Simulation summary

Formula; Space group; Case; Method; Remark; Result
trigonal MoSSe; No. 164; nanosheet, number of layers: 2; PBE+D3(BJ); -; "⟨d_NN⟩ 2.446 Å; z_max − z_min of the atomic positions 9.540 Å; mean interlayer spacing ⟨d⟩ 6.355 Å"
monoclinic aluminum tantalate (001) surface; No. 12; 18.6 Å thick film; PBE; -; "⟨d_NN⟩ 1.880 Å; distance between the top and bottom atomic planes of the slab 17.06 Å; smallest interatomic separation 1.804 Å"
wurtzite ZnO; P63mc; (10-10) surface, 11.2 Å film; r²SCAN; -; "⟨d_NN⟩ 1.923 Å; distance between the top and bottom atomic planes of the slab 9.372 Å; smallest interatomic separation 1.851 Å"
orthorhombic BFeNi (010) surface; No. 46; 10.0 Å thick film; PBEsol; -; "⟨d_NN⟩ 2.041 Å; distance between the top and bottom atomic planes of the slab 9.015 Å; smallest interatomic separation 1.911 Å"
alpha-gallium (010) surface; -; 7.6 Å thick film; PBEsol; -; "⟨d_NN⟩ 2.628 Å; distance between the top and bottom atomic planes of the slab 5.441 Å; smallest interatomic separation 2.569 Å"
Ni2B; I4/mcm; (101) surface, 8.1 Å film; PBE; -; "⟨d_NN⟩ 2.049 Å; distance between the top and bottom atomic planes of the slab 6.835 Å; smallest interatomic separation 1.992 Å"
orthorhombic cadmium stannate (010) surface; -; 5.0 Å thick film; PBEsol; -; "⟨d_NN⟩ 2.090 Å; distance between the top and bottom atomic planes of the slab 3.513 Å; smallest interatomic separation 2.056 Å"
Zn2SSe; Cm; (010) surface, 5.8 Å film; PBEsol; -; "⟨d_NN⟩ 2.307 Å; distance between the top and bottom atomic planes of the slab 4.284 Å; smallest interatomic separation 2.241 Å"
scandium nitride; -; thin film exposing the (110) face, approx. thickness 10 Å, Zr instead of the outermost Sc; PBEsol; -; "⟨d_NN⟩ 2.151 Å; z_max − z_min of the atomic positions 7.761 Å; nearest-neighbour distance from a substitution site to the rest of the slab 2.111 Å"
rhombohedral CGeSi₂ (112̄0) surface; No. 160; 3.5 Å thick film; PBEsol; -; "⟨d_NN⟩ 1.937 Å; distance between the top and bottom atomic planes of the slab 2.730 Å; smallest interatomic separation 1.813 Å"
tetragonal LaC2; I4/mmm; (001) surface, 6.5 Å film; r²SCAN; -; "⟨d_NN⟩ 1.693 Å; distance between the top and bottom atomic planes of the slab 4.464 Å; smallest interatomic separation 1.290 Å"
Cd5STe4; R3m; (11-20) surface, 6.8 Å film; PBEsol; -; "⟨d_NN⟩ 2.688 Å; distance between the top and bottom atomic planes of the slab 5.048 Å; smallest interatomic separation 2.463 Å"
hexagonal titanium carbide (101̄0) surface; No. 194; 6.2 Å thick film; PBEsol; -; "⟨d_NN⟩ 2.019 Å; distance between the top and bottom atomic planes of the slab 4.023 Å; smallest interatomic separation 2.011 Å"
argutite (germania); -; (110) slab, 15.9 Å thick film; PBE; -; "⟨d_NN⟩ 1.876 Å; distance between the top and bottom atomic planes of the slab 15.24 Å; smallest interatomic separation 1.816 Å"
hexagonal MoRu (112̄0) surface; No. 187; 8.2 Å thick film; PBEsol; -; "⟨d_NN⟩ 2.570 Å; distance between the top and bottom atomic planes of the slab 6.590 Å; smallest interatomic separation 2.535 Å"
monoclinic ordered PtS₀.₅Se₁.₅; No. 10; nanosheet, 1L; PBE+D3(BJ); -; "⟨d_NN⟩ 2.458 Å; z_max − z_min of the atomic positions 7.575 Å; unit cell dimension a 3.683 Å; lattice parameter b 6.379 Å"
orthorhombic PdPtSi₂ (100) surface; No. 31; 10.6 Å thick film; PBEsol; -; "⟨d_NN⟩ 2.393 Å; distance between the top and bottom atomic planes of the slab 8.769 Å; smallest interatomic separation 2.336 Å"
monoclinic indium monotelluride (110) surface; No. 12; 16.6 Å thick film; PBEsol; -; "⟨d_NN⟩ 2.896 Å; distance between the top and bottom atomic planes of the slab 15.92 Å; smallest interatomic separation 2.884 Å"
rhombohedral CoFeSi₄ (112̄0) surface; No. 166; 3.8 Å thick film; PBEsol; doubtful; "⟨d_NN⟩ 2.271 Å; distance between the top and bottom atomic planes of the slab 2.075 Å; smallest interatomic separation 2.265 Å"
orthorhombic PtSi₂Ti (010) surface; No. 26; 18.7 Å thick film; PBE; -; "⟨d_NN⟩ 2.424 Å; distance between the top and bottom atomic planes of the slab 18.16 Å; smallest interatomic separation 2.364 Å"
KLuF4; R-3m; (11-20) surface, 5.8 Å film; PBEsol; -; "⟨d_NN⟩ 2.193 Å; distance between the top and bottom atomic planes of the slab 5.666 Å; smallest interatomic separation 2.055 Å"
Ta5VC6; C2/m; (100) surface, 13.2 Å film; LDA; -; "⟨d_NN⟩ 2.119 Å; distance between the top and bottom atomic planes of the slab 11.05 Å; smallest interatomic separation 2.027 Å"
rhombohedral CGeSiSn (112̄0) surface; No. 160; 7.5 Å thick film; PBE; -; "⟨d_NN⟩ 2.061 Å; distance between the top and bottom atomic planes of the slab 6.796 Å; smallest interatomic separation 1.791 Å"
monoclinic Al₂CoRu (001) surface; No. 4; 9.3 Å thick film; LDA; -; "⟨d_NN⟩ 2.399 Å; distance between the top and bottom atomic planes of the slab 7.715 Å; smallest interatomic separation 2.349 Å"
3C-aluminum nitride (110) surface; -; 9.3 Å thick film; PBE; -; "⟨d_NN⟩ 1.857 Å; distance between the top and bottom atomic planes of the slab 7.765 Å; smallest interatomic separation 1.796 Å"
TiWO5; Pmn21; (100) surface, 5.7 Å film; r²SCAN; -; "⟨d_NN⟩ 1.775 Å; distance between the top and bottom atomic planes of the slab 5.725 Å; smallest interatomic separation 1.693 Å"
ScGaN2; P3m1; (11-20) surface, 5.0 Å film; PBEsol; -; "⟨d_NN⟩ 1.930 Å; distance between the top and bottom atomic planes of the slab 3.471 Å; smallest interatomic separation 1.857 Å"
alpha-SnO; P4/nmm; sheet, 3 layers; r2SCAN+D3(BJ); -; "⟨d_NN⟩ 2.222 Å; z_max − z_min of the atomic positions 11.99 Å; mean interlayer spacing ⟨d⟩ 4.830 Å"
fluorite-type cobalt disilicide (111) surface; No. 225; 12.3 Å thick film; PBEsol; -; "⟨d_NN⟩ 2.288 Å; distance between the top and bottom atomic planes of the slab 10.50 Å; smallest interatomic separation 2.272 Å"
orthorhombic GeIrPtSi (100) surface; No. 31; 10.8 Å thick film; r²SCAN; -; "⟨d_NN⟩ 2.393 Å; distance between the top and bottom atomic planes of the slab 9.303 Å; smallest interatomic separation 2.295 Å"
tetragonal In₂Ni (101) surface; No. 140; 10.5 Å thick film; PBE; -; "⟨d_NN⟩ 2.649 Å; distance between the top and bottom atomic planes of the slab 9.191 Å; smallest interatomic separation 2.584 Å"
rhombohedral BiSbSeTe₂; No. 160; nanosheet, 1L; PBE+D3(BJ); -; "⟨d_NN⟩ 3.009 Å; z_max − z_min of the atomic positions 7.175 Å; unit cell dimension a 4.219 Å"